Computed values

Task: estimate the HSE06 on r2SCAN geometries result for an O atom (bonded to 1 In, 1 Ga and 2 Zn; 3.38 Å from the defect) at an O vacancy (charge 0; the missing O was bonded to 1 In, 1 Ga and 2 Zn; nearest metals Ga at 1.7 Å, Zn at 1.8 Å, Zn at 1.9 Å, In at 2.6 Å and Ga at 3.3 Å) in amorphous indium gallium zinc oxide with an atomic ratio of In:Ga:Zn = 3:1:2 (remark: such values missed their lab check; a learned potential made the glass).
Answer: ¹⁷O quadrupolar coupling constant C_Q -2.73 MHz

Task: estimate the LAK on r2SCAN geometries result for an O atom (bonded to 1 In and 2 Ga at 1.82 to 2.09 Å) in a-InGaZnO4 obtained at a quenching rate of 270 K ps⁻¹ (defect-free, quenched sample 6) (remark: such values missed their lab check; a learned potential made the glass).
Answer: ¹⁷O quadrupolar coupling constant C_Q 4.87 MHz

Q: What does r2SCAN give for an O atom (bonded to 1 Ga and 3 Zn; 2.94 Å from the defect) at interstitial H (charge -1; as H on metal; nearest metals Zn at 1.7 Å, Zn at 1.8 Å, Zn at 2.6 Å, Zn at 3.3 Å and Zn at 3.3 Å) in amorphous Ga-Zn oxide (Ga:Zn = 1:5) (remark: such values missed their lab check; a learned potential made the glass; usually not the lowest form at this charge)?
A: The ¹⁷O quadrupolar coupling constant C_Q is -3.17 MHz and the quadrupole asymmetry parameter η is 0.17.

Q: What does LAK on r2SCAN geometries give for an O atom (bonded to 2 In and 1 Ga; 2.78 Å from the defect) at interstitial H (charge +1; as a hydroxyl; nearest metals In at 2.4 Å, Ga at 2.6 Å, In at 2.7 Å, In at 2.9 Å and Ga at 3.2 Å) in amorphous ternary oxide containing indium and gallium in a mole ratio of 3 to 1 (remark: such values missed their lab check; a learned potential made the glass)?
A: The ¹⁷O quadrupolar coupling constant C_Q is 4.64 MHz.

Q: What does LAK on r2SCAN geometries give for an O atom (bonded to 3 In and 1 Zn; 3.45 Å from the defect) at an O vacancy (charge 0; the missing O was bonded to 4 In; nearest metals In at 1.7 Å, In at 2.3 Å, In at 2.6 Å, In at 2.7 Å and Ga at 3.4 Å) in amorphous indium gallium zinc oxide with an atomic ratio of In:Ga:Zn = 10:1:1 (remark: such values missed their lab check; a learned potential made the glass; it may ionize in a larger cell)?
A: The ¹⁷O quadrupolar coupling constant C_Q is 3.56 MHz.

Q: What does r2SCAN give for an O atom (bonded to 1 In, 2 Ga and 1 Zn at 1.89 to 2.29 Å) in amorphous In-Ga-Zn oxide (In:Ga:Zn = 1:2:1) (defect-free, quenched sample 3) (remark: such values missed their lab check; a learned potential made the glass; the sign means little, as η is near 1)?
A: The ¹⁷O quadrupolar coupling constant C_Q is 0.67 MHz and the quadrupole asymmetry parameter η is 0.90.

Task: estimate the r2SCAN result for an O atom (bonded to 2 In and 1 Zn at 1.93 to 2.25 Å) in amorphous indium gallium zinc oxide with an atomic ratio of In:Ga:Zn = 5:1:6 (defect-free, quenched sample 4) (remark: such values missed their lab check; a learned potential made the glass; the sign means little, as η is near 1).
Answer: ¹⁷O quadrupolar coupling constant C_Q 4.06 MHz and quadrupole asymmetry parameter η 0.98

Task: estimate the r2SCAN result for an O atom (bonded to 1 Ga and 3 Zn; to 1 Ga and 2 Zn without the defect; 2.94 Å from the defect) at interstitial H (charge -1; as a hydroxyl; nearest metals Zn at 2.4 Å, Zn at 2.4 Å, Zn at 2.6 Å, Ga at 2.7 Å and Ga at 2.8 Å) in amorphous In-Ga-Zn oxide (In:Ga:Zn = 1:3:6) (remark: such values missed their lab check; a learned potential made the glass; metals trap two of the electrons, and in HSE06 such forms are almost never as stable as charge +1; includes a lasting rearrangement of the glass).
Answer: ¹⁷O quadrupolar coupling constant C_Q -3.80 MHz and quadrupole asymmetry parameter η 0.52

Task: estimate the LAK on r2SCAN geometries result for an O atom (bonded to 1 In and 3 Zn; 2.49 Å from the defect) at an O vacancy (charge +2; the missing O was bonded to 2 In and 2 Zn; nearest metals In at 1.6 Å, Zn at 2.8 Å, In at 2.8 Å, Zn at 3.2 Å and Zn at 3.2 Å) in amorphous ternary oxide containing indium and zinc in a mole ratio of 1 to 3 (remark: such values missed their lab check; a learned potential made the glass; includes a lasting rearrangement of the glass; the sign means little, as η is near 1).
Answer: ¹⁷O quadrupolar coupling constant C_Q 2.14 MHz

Q: What does HSE06 on r2SCAN geometries give for an O atom (bonded to 1 In, 1 Ga and 1 Zn; 3.30 Å from the defect) at an O vacancy holding one H (charge -1; as H on metal; the missing O was bonded to 1 In, 1 Ga and 2 Zn; nearest metals Zn at 2.1 Å, In at 2.3 Å, Zn at 2.3 Å, Ga at 2.5 Å and Ga at 3.4 Å) in amorphous indium gallium zinc oxide with an atomic ratio of In:Ga:Zn = 1:1:2 (remark: such values missed their lab check; a learned potential made the glass; metals trap two of the electrons, and in HSE06 such forms are almost never as stable as charge +1; includes a lasting rearrangement of the glass)?
A: The ¹⁷O quadrupolar coupling constant C_Q is -3.38 MHz.

Q: What does r2SCAN with semicore states give for an O atom (bonded to 1 Ga and 3 Zn at 1.91 to 2.07 Å) in amorphous indium gallium zinc oxide with an atomic ratio of In:Ga:Zn = 1:1:4 (defect-free, quenched sample 1) (remark: such values missed their lab check; a learned potential made the glass)?
A: The ¹⁷O quadrupolar coupling constant C_Q is -1.37 MHz.

Task: estimate the LAK on r2SCAN geometries result for an O atom (bonded to 2 In and 2 Zn; 3.19 Å from the defect) at an O vacancy (charge +2; the missing O was bonded to 2 In and 1 Ga; nearest metals In at 2.3 Å, In at 2.3 Å, Ga at 2.4 Å, Zn at 2.6 Å and Zn at 3.4 Å) in amorphous indium gallium zinc oxide with an atomic ratio of In:Ga:Zn = 4:2:3 (remark: such values missed their lab check; a learned potential made the glass).
Answer: ¹⁷O quadrupolar coupling constant C_Q -1.93 MHz